Crystal  Space group  Method  Largest lasting magnetic moment of any d shell in the paramagnetic regime [μ_B]  Largest instantaneous d-shell magnetic moment [μ_B]  Mass enhancement factor
Ag1 Al3 Ni2  P4/mmm  PBEsol+DMFT  0.044  0.923  1.106